DFT results

compound & space group & system & method & average DOS within approximately ±0.4 eV of the Fermi level [states/eV per atom] \\
\hline
LaAuZn2Si & C2 & Al substituting for Si, 1 in 5 & r2SCAN meta-GGA & 0.375 \\